Simulation summary

Within r²SCAN, the Σ5 (310)[001] symmetric tilt GB in CsCl-type NiAl with Ta on Al sites (solute coverage of 3.86 nm⁻²) (remark: the solute changed the boundary's structure) is found to have a closest Ta-Ni approach of 2.52 Å, a closest Ta-Ta approach of 2.86 Å, a closest Ta-Al approach of 2.88 Å and a grain boundary expansion relative to the clean boundary, measured along the boundary normal of 0.05 Å.